Hf4ZrAl intermetallic [P-6] by RPA@r2SCAN -> energy of mixing from Hf5Al and Zr5Al in the P-62m structure 2.864 meV/atom